DFT results

Calculations on wurtzite indium(III) antimonide with PBEsol+D3(BJ) (remark: doubtful: it includes the strain energy of another functional's geometry) yield an enthalpy of formation of 0.0 eV atom⁻¹. Experimentally, InSb (zincblende, F-43m) has a formation enthalpy of -30.5 kJ/mol (300 K).
Calculations on Au₂KNaO₂Rb₄ (space group P4/mmm) (superlattice period 1 + 1) with GGA-PBEsol yield a ρ_calc of 4.657 g cm⁻³, a mean nearest-neighbour distance of 2.769 Å, a cell length a of 5.552 Å, a cell parameter along the c axis of 9.601 Å, an average distance between K and its 2 nearest neighbours of 2.579 Å and an average distance between Na and its 2 nearest neighbours of 2.222 Å.
Calculations on Ta2NbCN2 (space group Amm2) with DFT-LDA yield an electronic DOS in a window of about ±0.4 eV centered on the Fermi energy of 0.255 states/eV per atom.
With DFT-LDA, we obtain for a two-dimensional (2D) nanosheet of InGaTe₂ (indium gallium telluride) (parallel-stacked bilayer with Te in the hollow position) (remark: doubtful) a valence band maximum below the vacuum level of 5.2 eV.
Calculations on Ge₂MoSi₂W (space group P4mm) (superlattice period 1 + 1) with PET-OMAD-S (machine-learned potential) yield a bulk elastic modulus of 193 GPa.
With revPBE+D3(BJ), we obtain for a two-dimensional (2D) nanosheet of B₂S₂Te (bilayer, 180° twist, S on top of S) an electronic DOS in a window of about ±0.2 eV centered on the Fermi energy of 0.283 states/eV per atom.
Calculations on NaSbSe₂ (space group Pmmn) with GGA-PBE (remark: doubtful: the gap is so narrow that the bands may be inverted) yield an electron band mass of 0.06 m₀.
With optB88-vdW, we obtain for intermetallic NbMo₃ (space group P4/mmm) an electronic DOS in a window of about ±0.4 eV centered on the Fermi energy of 0.584 states/eV per atom, a shear modulus (VRH average) of 102.6 GPa, an aggregate Young's modulus Y (VRH) of 268.9 GPa, an elastic constant C11 of 425.3 GPa, an elastic constant C12 of 144.7 GPa and an elastic constant C13 of 142.8 GPa.
Calculations on a two-dimensional (2D) nanosheet of niobium disulphide (NbS₂) (bilayer, 180° twist, S on top of S) with PBE+D3(BJ) yield an electronic DOS in a window of about ±0.2 eV centered on the Fermi energy of 0.848 states/eV per atom and an adhesion energy between the two layers of 0.375 J/m^2.
Calculations on intermetallic HfZrPd₂Sn₂ (space group P4̄m2) (superlattice period 1 + 1) with PET-OMat-S (machine-learned potential) yield a shear modulus (VRH average) of 55.01 GPa, an aggregate Young's modulus Y (VRH) of 142.7 GPa, a ν_VRH of 0.297, a longitudinal acoustic velocity (polycrystalline average) of 4.545 km s⁻¹, a transverse sound velocity vt of the polycrystalline aggregate of 2.441 km s⁻¹ and a Debye temperature ΘD from the average sound velocity of 291.4 K.
With GGA-PBE, we obtain for CsRbSn₂Br₆ (cesium rubidium tin bromide) (space group P4/mmm) (superlattice period 2 + 2) an electron band mass of 0.14 m₀.
With GGA-PBE, we obtain for BaSrMn₂O₆ (barium strontium manganese oxide) (space group P6̄m2) (superlattice period 1 + 1) a max. atomic spin moment ms of 2.446 Bohr magnetons.
With GGA-PBEsol, we obtain for intermetallic AlZnFe₂Co₄ (space group P4/mmm) (superlattice period 2 + 2) a cell volume per atom of 11 Å^3/atom.
Calculations on Co₂Fe₂Ni₂PdPt (space group Pmmm) (superlattice period 1 + 1) with PW91 yield a calculated VBM–CBM gap of 0.0 eV.
With vdW-DF-cx, we obtain for a sheet of Bi2Se2Te (two layers, parallel, Se over Se) a valence band maximum below the vacuum level of 5.8 eV.
With DFT-LDA, we obtain for CHgMn₆NZn (space group P4mm) (superlattice period 1 + 1) an electronic DOS in a window of about ±0.4 eV centered on the Fermi energy of 0.998 states/eV per atom, a DOS spin polarization near EF of -11.33 % and a max. atomic spin moment ms of 2.581 Bohr magnetons.